Relaxed structures from a DFT study of these cases:
- HfCl4 adsorbed on a full inhibitor layer of (3-aminopropyl)triethoxysilane (bound by APTES → SiC9H22NO3* + H*; 1.7 per nm²) on amorphous Si3N4 with 4.3 NH2 and 4.3 NH per nm²
- the reaction N-H* + HfCl4 → N-HfCl3* + HCl at a full inhibitor layer of (3-aminopropyl)triethoxysilane (bound by APTES → SiC9H22NO3* + H*; 1.7 per nm²) on amorphous Si3N4 with 4.3 NH2 and 4.3 NH per nm²
- the reaction [C9H21NO3Si]H* + HfCl4 → [C9H21NO3Si]HfCl3* + HCl at a full inhibitor layer of (3-aminopropyl)triethoxysilane (bound by APTES → SiC9H22NO3* + H*; 1.7 per nm²) on amorphous Si3N4 with 4.3 NH2 and 4.3 NH per nm²
- HfCl4 adsorbed on a full inhibitor layer of (3-aminopropyl)triethoxysilane (bound by APTES → SiC9H22NO3* + H*; 1.7 per nm²), less one molecule per cell, on amorphous Si3N4 with 4.3 NH2 and 4.3 NH per nm²
- the reaction N-H* + HfCl4 → N-HfCl3* + HCl at a full inhibitor layer of (3-aminopropyl)triethoxysilane (bound by APTES → SiC9H22NO3* + H*; 1.7 per nm²), less one molecule per cell, on amorphous Si3N4 with 4.3 NH2 and 4.3 NH per nm²
- the reaction [C9H21NO3Si]H* + HfCl4 → [C9H21NO3Si]HfCl3* + HCl at a full inhibitor layer of (3-aminopropyl)triethoxysilane (bound by APTES → SiC9H22NO3* + H*; 1.7 per nm²), less one molecule per cell, on amorphous Si3N4 with 4.3 NH2 and 4.3 NH per nm²

They can include metastable forms and reference structures, such as a clean host or a free molecule. Learned potentials proposed many of the starting structures, and made any amorphous part.

A slab (C9Cl4H51HfN47O3Si32), relaxed in r2SCAN+rVV10 with the first 39 atoms held:
147
Lattice="10.7284 0 0 0.5929 10.8538 0 0 0 27.5" pbc="T T F"
H 2.188 4.547 6
H 5.754 2.33 6.18
H 10.494 4.261 6.169
H 3.997 7.335 6.398
H 6.981 8.052 6.417
H 3.483 2.948 6.589
H 6.258 10.457 6.727
H 5.228 4.859 6.786
Si 1.007 4.577 6.898
H 1.956 8.568 7.009
H 10.335 1.802 7.178
N 3.734 6.919 7.282
Si 5.192 1.868 7.478
N 3.711 2.662 7.536
N 8.811 6.255 7.483
H 2.967 10.382 7.474
N 5.474 0.144 7.553
H 8.732 0.884 7.605
H 11.187 8.916 7.608
N 0.959 6.191 7.706
Si 7.428 7.49 7.714
N 8.138 0.096 7.828
Si 4.791 5.75 7.882
Si 2.231 7.385 7.867
N 10.335 8.554 8.019
N 1.193 3.546 8.275
Si 10.277 6.88 8.401
N 3.258 10.443 8.433
Si 10.619 2.415 8.501
N 6.178 6.616 8.522
Si 6.697 0.455 8.707
N 6.376 2.136 8.839
Si 2.889 3.427 8.774
Si 9.291 9.658 8.783
Si 8.696 4.95 8.914
N 7.897 8.588 8.904
N 9.094 3.269 8.985
N 3.942 4.813 9.137
N 2.371 7.853 9.543
N 0.552 1.166 9.538
Si 2.266 0.795 9.613
Si 3.485 9.255 9.629
Si 7.497 3.024 9.847
N 9.789 5.972 9.783
N 7.279 4.741 9.897
N 3.083 2.253 9.99
N 4.973 8.619 10.006
Si 6.631 8.923 10.033
Si 6.432 6.197 10.224
N 7.076 10.531 10.341
N 9.576 10.645 10.261
Si 10.471 0.323 10.81
Si 3.936 5.044 10.834
N 3.395 10.557 10.834
Si 2.003 7.013 11.102
N 5.019 6.243 11.237
N 6.978 7.626 11.159
N 2.313 5.28 11.303
N 0.915 9.667 11.294
Si 10.046 5.741 11.435
N 7.772 2.451 11.472
H 1.911 9.68 11.452
Si 8.425 10.364 11.487
Si 3.656 2.402 11.617
N 4.635 3.745 11.62
Si 4.761 7.902 11.62
N 0.426 7.027 11.72
N 10.501 4.088 11.777
N 4.725 1.216 12.223
N 3.054 7.933 12.168
N 9.071 8.885 12.238
N 10.443 1.314 12.252
Si 9.405 2.763 12.291
Si 10.756 8.595 12.299
Si 4.35 10.664 12.298
Si 1.415 4.175 12.376
H 5.094 3.944 12.509
N 8.734 6.045 12.492
Si 8.006 7.572 12.541
Si 6.428 1.752 12.561
N 2.196 2.607 12.565
N 5.186 9.224 12.665
N 7.356 0.354 12.895
Si 1.231 1.293 13.174
H 8.599 5.378 13.244
H 5.963 9.188 13.32
N 2.902 10.718 13.407
Si 2.55 8.929 13.548
H 7.837 10.665 13.739
N 6.189 2.887 13.81
N 0.88 8.652 13.806
N 9.082 3.229 13.918
N 1.257 4.707 14.018
H 6.966 3.448 14.132
H 3.376 6.102 14.109
N 7.284 7.893 14.066
H 0.892 5.644 14.16
H 9.877 3.69 14.353
H 5.631 2.572 14.593
H 8.655 2.584 14.569
H 2.071 4.586 14.608
H 4.931 6.666 14.647
H 6.838 7.176 14.633
H 7.88 8.434 14.679
H 0.502 9.053 14.659
N 0.939 1.568 14.883
H 4.396 8.881 14.893
C 3.963 6.31 15.007
N 3.402 8.723 15.071
H 10.76 1.262 15.224
H 1.066 2.534 15.173
H 4.219 4.164 15.203
Cl 4.866 0.248 15.36
C 3.303 7.433 15.792
C 4.146 5.043 15.852
Hf 2.486 0.087 16.022
H 2.246 7.221 15.979
H 7.591 1.309 16.097
H 8.543 6.715 16.427
H 3.262 4.869 16.476
O 6.529 6.326 16.463
Cl 0.833 10.095 16.628
O 6.601 3.709 16.743
H 3.782 7.562 16.764
H 7.224 8.835 16.937
Si 5.657 5.021 16.956
C 7.779 1.656 17.118
Cl 2.746 2.192 17.179
H 8.736 2.184 17.151
C 7.721 6.742 17.151
H 5.698 2.018 17.541
C 6.654 2.547 17.588
C 7.535 8.132 17.715
H 7.858 0.774 17.756
H 7.964 6.029 17.946
Cl 3.812 9.856 18.027
H 8.468 8.49 18.155
O 5.326 5.082 18.548
H 6.762 8.14 18.485
H 6.815 2.865 18.622
H 3.379 5.734 18.804
H 4.609 7.006 18.874
C 4.388 5.972 19.162
C 4.467 5.812 20.66
H 4.241 4.784 20.946
H 5.468 6.059 21.018
H 3.752 6.477 21.146

A slab (C9H51N47O3Si32), relaxed in r2SCAN+rVV10 with the first 39 atoms held:
142
Lattice="10.7284 0 0 0.5929 10.8538 0 0 0 30" pbc="T T F"
H 2.188 4.547 6
H 5.754 2.33 6.18
H 10.494 4.261 6.169
H 3.997 7.335 6.398
H 6.981 8.052 6.417
H 3.483 2.948 6.589
H 6.258 10.457 6.727
H 5.228 4.859 6.786
Si 1.007 4.577 6.898
H 1.956 8.568 7.009
H 10.335 1.802 7.178
N 3.734 6.919 7.282
Si 5.192 1.868 7.478
N 3.711 2.662 7.536
N 8.811 6.255 7.483
H 2.967 10.382 7.474
N 5.474 0.144 7.553
H 8.732 0.884 7.606
H 11.187 8.916 7.608
N 0.959 6.191 7.706
Si 7.428 7.49 7.714
N 8.138 0.096 7.828
Si 4.791 5.75 7.882
Si 2.231 7.385 7.867
N 10.335 8.554 8.019
N 1.193 3.546 8.275
Si 10.277 6.88 8.401
N 3.258 10.443 8.433
Si 10.619 2.415 8.501
N 6.178 6.616 8.522
Si 6.697 0.455 8.707
N 6.376 2.136 8.839
Si 2.889 3.427 8.774
Si 9.291 9.658 8.783
Si 8.696 4.95 8.914
N 7.897 8.588 8.904
N 9.094 3.269 8.985
N 3.942 4.813 9.137
N 2.371 7.853 9.543
N 0.552 1.164 9.532
Si 2.269 0.796 9.61
Si 3.49 9.252 9.623
Si 7.496 3.026 9.838
N 9.793 5.977 9.785
N 7.28 4.742 9.901
N 3.078 2.259 10.002
N 4.972 8.603 10.017
Si 6.629 8.917 10.039
Si 6.43 6.2 10.225
N 7.073 10.529 10.345
N 9.58 10.637 10.263
Si 10.477 0.325 10.812
Si 3.931 5.046 10.836
N 3.419 10.554 10.804
Si 2.003 7.026 11.118
N 7.008 7.615 11.147
N 5.02 6.245 11.249
N 2.308 5.284 11.309
N 0.921 9.665 11.284
Si 10.055 5.744 11.435
N 7.771 2.443 11.458
H 1.908 9.693 11.49
Si 8.428 10.359 11.485
Si 3.626 2.404 11.648
N 4.619 3.742 11.631
Si 4.721 7.903 11.638
N 10.497 4.084 11.751
N 0.428 7.033 11.755
N 10.446 1.315 12.245
N 3.038 7.937 12.196
N 4.707 1.219 12.274
Si 9.421 2.748 12.259
Si 10.769 8.612 12.316
N 9.075 8.89 12.265
Si 4.324 10.655 12.285
Si 1.403 4.166 12.373
Si 6.422 1.747 12.532
H 5.092 3.956 12.507
N 8.756 6.047 12.507
Si 8.016 7.567 12.526
N 2.172 2.604 12.598
N 5.194 9.228 12.662
N 7.346 0.351 12.891
Si 1.226 1.245 13.244
H 8.543 5.335 13.195
H 5.966 9.18 13.318
N 2.91 10.704 13.341
Si 2.568 8.972 13.622
H 7.875 10.661 13.738
N 6.231 2.895 13.786
N 0.861 8.714 13.847
N 9.094 3.226 13.899
N 1.193 4.766 13.994
H 7.059 3.409 14.064
H 0.933 5.746 14.063
H 3.58 5.979 14.058
N 7.275 7.847 14.076
H 9.891 3.738 14.277
H 8.797 2.504 14.543
H 6.807 7.064 14.522
H 11.226 9.385 14.518
H 5.696 2.624 14.597
H 1.958 4.582 14.628
H 7.961 8.2 14.733
N 0.724 1.364 14.883
H 5.029 6.508 14.866
C 4.015 6.15 15.045
N 3.343 8.566 15.101
H 0.211 2.168 15.205
H 3.948 3.981 15.185
H 4.28 8.938 15.182
H 5.328 0.634 15.602
H 1.43 1.093 15.552
H 8.738 5.534 15.609
C 3.228 7.264 15.736
H 2.167 6.99 15.771
C 4.042 4.841 15.861
O 6.781 5.378 16.144
H 3.168 4.791 16.525
C 8.163 5.341 16.519
C 5.568 0.588 16.667
H 6.633 0.376 16.774
O 6.018 2.943 16.816
H 3.557 7.347 16.78
H 8.423 4.336 16.869
Si 5.584 4.521 16.853
H 5.594 10.617 17.105
H 4.154 2.114 17.216
H 8.177 7.374 17.232
C 5.219 1.89 17.356
C 8.474 6.38 17.574
H 9.547 6.397 17.779
H 5.404 1.824 18.433
O 5.436 4.869 18.449
H 5.519 6.942 18.4
H 7.949 6.163 18.506
H 3.941 6.25 18.806
C 5.022 6.134 18.954
C 5.362 6.218 20.424
H 6.438 6.121 20.575
H 5.039 7.176 20.835
H 4.867 5.418 20.975

A slab (C9H51N47O3Si32), relaxed in r2SCAN+rVV10 with the first 39 atoms held:
142
Lattice="10.7284 0 0 0.5929 10.8538 0 0 0 30" pbc="T T F"
H 2.188 4.547 6
H 5.754 2.33 6.18
H 10.494 4.261 6.169
H 3.997 7.335 6.398
H 6.981 8.052 6.418
H 3.483 2.948 6.589
H 6.258 10.457 6.727
H 5.228 4.859 6.786
Si 1.007 4.577 6.898
H 1.956 8.568 7.009
H 10.335 1.802 7.178
N 3.734 6.919 7.282
Si 5.192 1.868 7.478
N 3.711 2.662 7.536
N 8.811 6.255 7.483
H 2.967 10.382 7.474
N 5.474 0.144 7.553
H 8.732 0.884 7.606
H 11.187 8.916 7.608
N 0.959 6.191 7.706
Si 7.428 7.49 7.714
N 8.138 0.096 7.828
Si 4.791 5.75 7.882
Si 2.231 7.385 7.867
N 10.335 8.554 8.019
N 1.193 3.546 8.275
Si 10.277 6.88 8.401
N 3.258 10.443 8.433
Si 10.619 2.415 8.501
N 6.178 6.616 8.522
Si 6.697 0.455 8.707
N 6.376 2.136 8.839
Si 2.889 3.427 8.774
Si 9.291 9.658 8.783
Si 8.696 4.95 8.914
N 7.897 8.588 8.904
N 9.094 3.269 8.985
N 3.942 4.813 9.137
N 2.371 7.853 9.543
N 0.546 1.168 9.544
Si 2.263 0.795 9.609
Si 3.486 9.253 9.624
Si 7.491 3.027 9.846
N 9.802 5.965 9.79
N 7.277 4.743 9.895
N 3.081 2.256 9.994
N 4.971 8.607 10.007
Si 6.625 8.922 10.027
Si 6.426 6.198 10.223
N 7.068 10.53 10.341
N 9.576 10.631 10.267
Si 10.463 0.337 10.826
Si 3.922 5.055 10.829
N 3.409 10.553 10.804
Si 2 7.038 11.115
N 6.983 7.625 11.148
N 2.3 5.299 11.281
N 5.021 6.24 11.25
N 0.92 9.687 11.319
N 7.751 2.459 11.475
Si 10.07 5.746 11.452
H 1.917 9.699 11.474
Si 8.419 10.35 11.484
Si 3.619 2.397 11.638
N 4.606 3.744 11.63
Si 4.738 7.907 11.629
N 10.523 4.097 11.828
N 0.426 7.05 11.755
N 3.052 7.949 12.175
N 4.696 1.213 12.263
N 10.414 1.323 12.262
Si 9.404 2.773 12.282
Si 10.758 8.627 12.322
N 9.06 8.88 12.26
Si 4.301 10.657 12.293
Si 1.457 4.198 12.403
Si 6.402 1.735 12.548
H 5.053 3.997 12.502
N 8.743 6.042 12.491
Si 8.002 7.558 12.518
N 2.168 2.591 12.577
N 5.164 9.225 12.692
N 7.321 0.335 12.88
Si 1.209 1.267 13.227
H 8.615 5.366 13.236
H 6.007 9.259 13.251
N 2.885 10.714 13.342
Si 2.555 8.969 13.596
H 7.896 10.675 13.747
N 0.837 8.834 13.842
N 6.188 2.763 13.898
N 8.995 3.236 13.906
N 1.525 4.917 13.968
N 7.213 7.807 14.048
H 1.926 5.837 14.083
H 6.84 3.487 14.152
H 6.538 7.108 14.337
H 5.314 2.777 14.397
H 9.842 3.502 14.4
H 8.529 2.522 14.455
H 0.57 8.198 14.587
N 0.703 1.68 14.833
H 1.729 4.317 14.753
H 7.876 7.938 14.804
H 4.285 8.199 14.974
N 3.281 8.303 15.002
H 9.586 10.222 15.017
H 10.547 1.267 15.098
H 1.389 1.433 15.536
H 9.939 6.127 15.645
H 7.677 5.101 15.766
H 8.132 10.015 16.028
C 9.138 10.442 15.989
H 8.448 0.672 16.099
H 1.788 9.075 16.217
H 10.026 4.504 16.321
C 2.762 8.592 16.33
C 9.649 5.513 16.505
H 2.111 6.568 16.569
C 8.145 5.496 16.671
H 7.763 6.504 16.85
O 10.092 8.456 16.929
H 3.395 9.312 16.869
H 11.003 10.314 17.048
C 9.998 9.873 17.091
C 2.587 7.339 17.186
H 3.575 6.945 17.449
H 7.858 4.865 17.515
O 10.294 5.973 17.688
Si 10.658 7.49 18.143
H 9.581 10.106 18.078
C 1.753 7.614 18.447
H 2.016 8.585 18.88
H 7.998 8.389 18.985
H 1.972 6.876 19.226
H 8.203 6.739 19.59
O 9.927 7.879 19.551
C 8.516 7.779 19.738
C 8.168 8.25 21.13
H 7.092 8.184 21.297
H 8.478 9.286 21.273
H 8.674 7.635 21.875

A slab (C9H51N47O3Si32), relaxed in r2SCAN+rVV10 with the first 39 atoms held:
142
Lattice="10.7284 0 0 0.5929 10.8538 0 0 0 30" pbc="T T F"
H 2.188 4.547 6
H 5.754 2.33 6.18
H 10.494 4.261 6.169
H 3.997 7.335 6.398
H 6.981 8.052 6.418
H 3.483 2.948 6.589
H 6.258 10.457 6.727
H 5.228 4.859 6.786
Si 1.007 4.577 6.898
H 1.956 8.568 7.009
H 10.335 1.802 7.178
N 3.734 6.919 7.282
Si 5.192 1.868 7.478
N 3.711 2.662 7.536
N 8.811 6.255 7.483
H 2.967 10.382 7.474
N 5.474 0.144 7.553
H 8.732 0.884 7.606
H 11.187 8.916 7.608
N 0.959 6.191 7.706
Si 7.428 7.49 7.714
N 8.138 0.096 7.828
Si 4.791 5.75 7.882
Si 2.231 7.385 7.867
N 10.335 8.554 8.019
N 1.193 3.546 8.275
Si 10.277 6.88 8.401
N 3.258 10.443 8.433
Si 10.619 2.415 8.501
N 6.178 6.616 8.522
Si 6.697 0.455 8.707
N 6.376 2.136 8.839
Si 2.889 3.427 8.774
Si 9.291 9.658 8.783
Si 8.696 4.95 8.914
N 7.897 8.588 8.904
N 9.094 3.269 8.985
N 3.942 4.813 9.137
N 2.371 7.853 9.543
N 0.55 1.166 9.538
Si 2.266 0.796 9.608
Si 3.483 9.254 9.627
Si 7.493 3.026 9.848
N 9.797 5.972 9.786
N 7.282 4.745 9.906
N 3.088 2.254 9.992
N 4.969 8.612 10.007
Si 6.623 8.925 10.027
Si 6.421 6.2 10.223
N 7.072 10.531 10.343
N 9.583 10.635 10.265
Si 10.477 0.33 10.825
Si 3.927 5.046 10.832
N 3.408 10.557 10.806
Si 2.004 7.03 11.12
N 5.015 6.241 11.246
N 6.966 7.631 11.155
N 2.302 5.285 11.284
N 0.921 9.672 11.309
Si 10.058 5.751 11.442
N 7.758 2.448 11.475
H 1.914 9.689 11.487
Si 8.427 10.351 11.482
Si 3.629 2.398 11.636
N 4.621 3.739 11.625
Si 4.742 7.908 11.63
N 10.496 4.097 11.795
N 0.427 7.036 11.762
N 3.054 7.945 12.179
N 9.061 8.872 12.247
N 4.697 1.211 12.273
N 10.439 1.32 12.256
Si 9.415 2.748 12.277
Si 10.758 8.622 12.322
Si 4.292 10.658 12.3
Si 1.423 4.171 12.365
H 5.089 3.967 12.497
N 8.762 6.064 12.514
Si 7.99 7.568 12.525
Si 6.411 1.729 12.555
N 2.171 2.603 12.565
N 5.154 9.226 12.702
N 7.339 0.333 12.89
H 8.432 5.309 13.102
H 6.011 9.277 13.241
Si 1.225 1.266 13.256
N 2.875 10.704 13.344
Si 2.558 8.956 13.607
H 7.891 10.636 13.735
N 0.841 8.821 13.833
N 6.203 2.83 13.851
N 9.064 3.189 13.925
N 1.336 4.786 13.996
H 1.057 5.762 14.042
N 7.19 7.816 14.042
H 7.016 3.306 14.221
H 9.854 3.711 14.295
H 6.41 7.208 14.265
H 8.921 2.389 14.534
H 5.473 2.659 14.524
H 2.21 4.703 14.504
H 0.514 8.272 14.619
H 7.843 7.808 14.823
N 0.779 1.572 14.893
N 3.281 8.354 15.044
H 9.498 5.688 15.113
H 4.288 8.352 15.074
H 9.87 10.712 15.108
H 0.71 2.544 15.165
H 1.367 1.08 15.552
H 8.492 9.877 15.861
H 7.616 1.472 16.09
H 1.53 6.812 16.124
C 9.365 10.515 16.057
C 9.444 5.982 16.162
O 9.532 7.415 16.172
H 1.866 9.382 16.218
H 7.293 5.878 16.269
C 2.646 8.621 16.333
C 8.341 0.948 16.721
H 8.13 4.389 16.726
H 10.318 5.553 16.667
C 8.164 5.479 16.793
H 9.206 1.596 16.877
C 2.014 7.362 16.937
O 10.299 9.823 16.897
H 3.372 9.038 17.04
H 2.809 6.705 17.305
Si 10.09 8.305 17.434
H 7.87 0.752 17.687
H 8.099 5.773 17.841
C 0.996 7.66 18.05
H 0.79 6.749 18.624
O 8.928 8.227 18.59
H 1.417 8.371 18.773
H 9.717 9.819 19.676
C 8.985 9.009 19.782
H 8.004 9.476 19.912
H 10.307 7.692 20.866
C 9.318 8.14 20.976
H 8.587 7.338 21.077
H 9.311 8.733 21.893

A slab (C9H51N47O3Si32), relaxed in r2SCAN+rVV10 with the first 39 atoms held:
142
Lattice="10.7284 0 0 0.5929 10.8538 0 0 0 30" pbc="T T F"
H 2.188 4.547 6
H 5.754 2.33 6.18
H 10.494 4.261 6.169
H 3.997 7.335 6.398
H 6.981 8.052 6.417
H 3.483 2.948 6.589
H 6.258 10.457 6.727
H 5.228 4.859 6.786
Si 1.007 4.577 6.898
H 1.956 8.568 7.009
H 10.335 1.802 7.178
N 3.734 6.919 7.282
Si 5.192 1.868 7.478
N 3.711 2.662 7.536
N 8.811 6.255 7.483
H 2.967 10.382 7.474
N 5.474 0.144 7.553
H 8.732 0.884 7.606
H 11.187 8.916 7.608
N 0.959 6.191 7.706
Si 7.428 7.49 7.714
N 8.138 0.096 7.828
Si 4.791 5.75 7.882
Si 2.231 7.385 7.867
N 10.335 8.554 8.019
N 1.193 3.546 8.275
Si 10.277 6.88 8.401
N 3.258 10.443 8.433
Si 10.619 2.415 8.501
N 6.178 6.616 8.522
Si 6.697 0.455 8.707
N 6.376 2.136 8.839
Si 2.889 3.427 8.774
Si 9.291 9.658 8.783
Si 8.696 4.95 8.914
N 7.897 8.588 8.904
N 9.094 3.269 8.985
N 3.942 4.813 9.137
N 2.371 7.853 9.543
N 0.54 1.166 9.54
Si 2.255 0.796 9.605
Si 3.478 9.253 9.629
Si 7.493 3.026 9.846
N 9.791 5.98 9.785
N 7.28 4.746 9.903
N 3.072 2.258 9.998
N 4.966 8.616 10.01
Si 6.617 8.922 10.013
Si 6.421 6.201 10.225
N 7.067 10.528 10.34
N 9.576 10.627 10.26
Si 10.467 0.321 10.822
Si 3.934 5.04 10.836
N 3.383 10.557 10.804
Si 2.038 7.034 11.136
N 5.015 6.24 11.242
N 6.948 7.646 11.166
N 2.322 5.284 11.322
N 0.906 9.662 11.303
Si 10.069 5.751 11.435
N 7.758 2.448 11.473
H 1.892 9.686 11.51
Si 8.424 10.301 11.467
Si 3.618 2.397 11.641
N 4.626 3.729 11.63
Si 4.792 7.914 11.649
N 10.503 4.087 11.749
N 0.455 7.026 11.751
N 3.083 7.956 12.215
N 9.062 8.84 12.233
N 4.684 1.2 12.252
N 10.42 1.315 12.258
Si 9.413 2.763 12.258
Si 10.756 8.589 12.319
Si 4.272 10.651 12.287
Si 1.407 4.166 12.379
Si 6.401 1.699 12.519
H 5.078 3.97 12.505
N 8.774 6.047 12.511
N 2.165 2.595 12.592
Si 7.98 7.535 12.557
N 5.211 9.261 12.705
H 6.169 9.589 12.819
N 7.216 0.219 12.856
H 8.507 5.291 13.131
Si 1.209 1.246 13.255
N 2.881 10.698 13.355
Si 2.548 8.963 13.648
H 7.647 0.029 13.748
N 0.849 8.676 13.847
N 6.238 2.733 13.863
N 9.074 3.267 13.886
N 1.209 4.751 14.005
H 0.943 5.728 14.091
H 3.597 5.985 14.121
N 7.204 7.602 14.075
H 6.914 3.424 14.151
H 6.389 8.17 14.243
H 9.88 3.761 14.268
H 5.464 2.611 14.492
H 8.736 2.578 14.545
H 1.983 4.563 14.629
H 11.188 9.253 14.585
H 7.188 6.77 14.65
N 0.714 1.397 14.892
H 5.051 6.564 14.88
C 4.048 6.19 15.096
N 3.308 8.591 15.136
H 0.238 2.229 15.203
H 4.216 4.029 15.295
H 4.202 9.043 15.264
H 1.42 1.119 15.559
H 2.193 6.986 15.844
C 3.244 7.292 15.789
C 4.131 4.908 15.946
H 8.883 4.891 16.03
O 6.887 5.22 16.243
H 3.202 4.766 16.515
H 8.577 7.324 16.46
H 6.77 2.37 16.565
H 5.1 1.856 16.832
C 8.207 5.233 16.817
H 3.593 7.396 16.822
Si 5.551 4.902 17.142
C 6 2.235 17.335
C 8.601 6.616 17.289
H 8.253 4.511 17.641
H 9.618 6.591 17.689
H 6.688 0.288 17.925
O 5.709 3.486 17.953
H 7.926 6.965 18.07
O 5.415 6.037 18.305
C 6.466 1.254 18.383
H 7.369 1.62 18.874
H 5.696 1.11 19.142
H 3.21 4.591 19.105
H 2.857 6.33 19.1
C 3.41 5.539 19.609
C 4.895 5.839 19.617
H 5.443 5.026 20.104
H 5.095 6.761 20.168
H 3.037 5.461 20.632

A slab (C9H51N47O3Si32), relaxed in r2SCAN+rVV10 with the first 39 atoms held:
142
Lattice="10.7284 0 0 0.5929 10.8538 0 0 0 30" pbc="T T F"
H 2.188 4.547 6
H 5.754 2.33 6.18
H 10.494 4.261 6.169
H 3.997 7.335 6.398
H 6.981 8.052 6.417
H 3.483 2.948 6.589
H 6.258 10.457 6.727
H 5.228 4.859 6.786
Si 1.007 4.577 6.898
H 1.956 8.568 7.009
H 10.335 1.802 7.178
N 3.734 6.919 7.282
Si 5.192 1.868 7.478
N 3.711 2.662 7.536
N 8.811 6.255 7.483
H 2.967 10.382 7.474
N 5.474 0.144 7.553
H 8.732 0.884 7.606
H 11.187 8.916 7.608
N 0.959 6.191 7.706
Si 7.428 7.49 7.714
N 8.138 0.096 7.828
Si 4.791 5.75 7.882
Si 2.231 7.385 7.867
N 10.335 8.554 8.019
N 1.193 3.546 8.275
Si 10.277 6.88 8.401
N 3.258 10.443 8.433
Si 10.619 2.415 8.501
N 6.178 6.616 8.522
Si 6.697 0.455 8.707
N 6.376 2.136 8.839
Si 2.889 3.427 8.774
Si 9.291 9.658 8.783
Si 8.696 4.95 8.914
N 7.897 8.588 8.904
N 9.094 3.269 8.985
N 3.942 4.813 9.137
N 2.371 7.853 9.543
N 0.549 1.158 9.544
Si 2.271 0.798 9.612
Si 3.5 9.263 9.639
Si 7.495 3.025 9.848
N 9.795 5.978 9.784
N 7.281 4.743 9.901
N 3.079 2.267 10
N 4.975 8.6 10.005
Si 6.621 8.918 10.016
Si 6.419 6.197 10.222
N 7.073 10.525 10.336
N 9.586 10.648 10.25
H 1.116 9.135 10.44
Si 10.486 0.322 10.841
Si 3.941 5.033 10.835
N 3.422 10.567 10.791
N 5.018 6.232 11.241
Si 2.062 7.021 11.167
N 6.948 7.633 11.162
N 2.329 5.277 11.325
N 0.938 9.633 11.314
Si 10.079 5.743 11.433
N 7.763 2.452 11.477
Si 8.43 10.304 11.458
Si 3.63 2.392 11.643
N 4.639 3.727 11.635
N 10.518 4.074 11.746
N 0.46 7.032 11.744
Si 4.803 7.909 11.654
N 4.706 1.202 12.245
N 3.108 7.946 12.218
N 9.042 8.829 12.211
N 10.43 1.293 12.272
Si 9.421 2.755 12.259
Si 10.735 8.594 12.315
Si 4.294 10.651 12.271
Si 1.421 4.157 12.385
Si 6.414 1.701 12.528
H 5.059 3.996 12.516
N 8.786 6.043 12.511
N 2.177 2.591 12.59
Si 7.974 7.524 12.551
N 5.234 9.263 12.695
H 6.191 9.587 12.813
N 7.238 0.226 12.852
H 8.519 5.273 13.117
Si 1.232 1.246 13.263
N 2.92 10.729 13.343
Si 2.515 9.024 13.578
H 7.658 0.018 13.745
N 0.81 8.843 13.802
N 6.257 2.682 13.921
N 9.07 3.269 13.872
N 1.246 4.758 13.997
H 6.796 3.507 14.135
H 1.08 5.751 14.105
H 3.641 5.974 14.077
N 7.209 7.597 14.073
H 6.397 8.165 14.248
H 9.885 3.679 14.325
H 5.397 2.616 14.44
H 8.549 2.671 14.498
H 1.917 4.433 14.677
H 7.24 6.787 14.678
H 11.192 8.603 14.717
H 5.037 6.693 14.825
N 0.76 1.5 14.891
C 4.068 6.242 15.046
H 10.52 1.666 15.106
N 3.216 8.613 15.096
H 9.463 5.924 15.179
H 4.338 4.096 15.313
H 4.086 9.093 15.281
H 1.175 0.859 15.551
H 2.145 6.935 15.717
C 3.182 7.297 15.713
C 4.244 4.993 15.932
O 7.082 5.104 16.154
C 9.346 5.981 16.263
H 7.107 2.206 16.519
H 8.741 3.932 16.493
H 3.348 4.832 16.546
H 9.002 6.986 16.515
H 10.326 5.819 16.718
C 8.378 4.93 16.755
H 3.473 7.391 16.764
Si 5.702 5.121 17.066
H 4.726 2.438 17.204
H 6.575 0.764 17.386
C 6.777 1.833 17.49
H 8.292 4.958 17.847
H 6.038 9.143 17.8
C 5.526 2.555 17.947
O 5.558 6.538 17.854
H 7.581 1.965 18.216
O 5.764 3.939 18.195
H 7.503 7.174 18.173
C 6.516 7.227 18.645
C 6.087 8.669 18.782
H 5.161 2.129 18.885
H 5.1 8.73 19.242
H 6.796 9.223 19.401
H 6.586 6.746 19.627
